Simulation summary

monoclinic ordered HfSe1.2Te0.8 [Cm, No. 8] / r2SCAN+D3(BJ) / lattice constant a 14.70 Å / lattice constant b 3.838 Å / lattice constant c 14.88 Å / density 7.426 g/cm³ / mean distance to the nearest neighbour 2.715 Å / β of the conventional cell 90.07 °
Ba2IrO6 [Fm-3m] / r²SCAN / lattice constant a 8.171 Å / density 6.853 g/cm³ / mean distance to the nearest neighbour 2.094 Å / shortest distance between two atoms 1.865 Å
tetragonal Hf3Si2 [P4/mbm, No. 127], point defect Pd_Si, with 6.25% palladium / r²SCAN / lattice constant a 7.032 Å / lattice constant c 3.648 Å / mean distance from the doped site to its 9 nearest neighbours 2.771 Å / change in volume per atom 0.559 %
tetragonal Hf2Ti2BiSb [I4mm, No. 107] / r²SCAN / lattice constant a 3.991 Å / lattice constant c 15.62 Å / density 10.46 g/cm³ / mean distance to the nearest neighbour 2.863 Å / shortest distance between two atoms 2.822 Å